DFT results

1. TiVMnN [I4mm, #107]: r2SCAN nearest neighbours (Mn–N) 1.90 Å, nearest neighbours (V–N) 1.99 Å, nearest neighbours (Ti–N) 2.14 Å
2. Cu2InAlTe4 [I-42m, #121]: r²SCAN+rVV10 hole mass (in the ab plane) 0.50 m_e, hole mass (along c) 0.51 m_e
3. CaCuSn4 [Cmcm, #63]: r2SCAN electrons per atom (filled shells, Cu 3d) 9.7, band centre from the Fermi level (filled shells, Cu 3d) -3.64 eV, electrons per atom (filled shells, Sn 5s) 1.6, band centre from the Fermi level (filled shells, Sn 5s) -7.02 eV, electrons per atom (filled shells, Sn 5p) 2.8, band centre from the Fermi level (filled shells, Sn 5p) -2.97 eV
4. C4H8N10O6 [P-1, #2]: r²SCAN+rVV10 electrons per atom (filled shells, C 2p) 2.4, band centre from the valence band top (filled shells, C 2p) -5.60 eV, electrons per atom (filled shells, H 1s) 0.5, band centre from the valence band top (filled shells, H 1s) -7.43 eV, electrons per atom (filled shells, O 2p) 4.3, band centre from the valence band top (filled shells, O 2p) -3.63 eV
5. LiCo(SO4)F [P-1]: r²SCAN+U elastic constant (C24) 9.7 GPa, elastic constant (C25) 1.7 GPa, elastic constant (C26) -11.9 GPa, elastic constant (C34) -1.9 GPa, elastic constant (C35) -6.1 GPa, elastic constant (C36) -2.1 GPa
6. Cu2NiTaO6 [P1, #1]: HSE06 computed band gap 1.71 eV
7. C25H34O3 [P1, #1]: r²SCAN+rVV10 elastic constant (C11) 20.3 GPa, elastic constant (C12) 5.2 GPa, elastic constant (C13) 8.0 GPa, elastic constant (C22) 20.8 GPa, elastic constant (C23) 8.0 GPa, elastic constant (C33) 22.7 GPa
8. Eu2TmTaO6 [C2/m, #12]: r2SCAN (remark: 4f levels left out) energy above hull 10 meV/atom, density 9.09 g/cm³, net moment without the 4f moments of Tm 14 μB per formula unit
9. Zr2Zn2Ga [Cmmm]: r2SCAN electrons per atom (filled shells, Ga 4p) 2.6, band centre from the Fermi level (filled shells, Ga 4p) -2.50 eV
10. C22H16CuN10O6 [P-1, #2]: r²SCAN+rVV10 electrons per atom (filled shells, Cu 3d) 9.3, band centre from the valence band top (filled shells, Cu 3d) -2.36 eV, electrons per atom (filled shells, C 2p) 2.7, band centre from the valence band top (filled shells, C 2p) -5.35 eV, electrons per atom (filled shells, O 2p) 4.5, band centre from the valence band top (filled shells, O 2p) -3.18 eV
11. ScHf3Al8 [R3m, #160]: r2SCAN mean Bader charge (Sc) 1.37 e, mean Bader charge (Hf) 0.86 e, mean Bader charge (Al) -0.49 e
12. jeppeite (K2Ti6O13): r2SCAN elastic constant (C44) 72.3 GPa, elastic constant (C55) 45.1 GPa, elastic constant (C66) 54.9 GPa, elastic constant (C15) 9.9 GPa, elastic constant (C25) 3.9 GPa, elastic constant (C35) 20.9 GPa
13. AgCrSe2 [P-3m1, #164]: r2SCAN mean electron effective mass 0.33 m_e
14. Mg2Rh5B2P [P4/mbm]: r2SCAN nearest neighbours (Rh–B) 2.16 Å, nearest neighbours (Rh–P) 2.50 Å, nearest neighbours (Mg–B) 2.61 Å
15. ZrTiCu4 [P4/mmm, #123]: r2SCAN nearest neighbours (Cu–Cu) 2.55 Å, nearest neighbours (Ti–Cu) 2.57 Å, nearest neighbours (Zr–Cu) 2.78 Å
16. ThAu2Ge2 [I4/mmm, #139]: r2SCAN colour CIELAB (L*) 80, colour CIELAB (a*) -1, colour CIELAB (b*) 1, colour CIELAB (C*) 1